Computed values

## N1 S3 Zn1 (C2/m, #12)
vdW-DF-cx results
remark: doubtful
N(E) within ~0.2 eV of E<sub>F</sub>: 0.146 states/eV per atom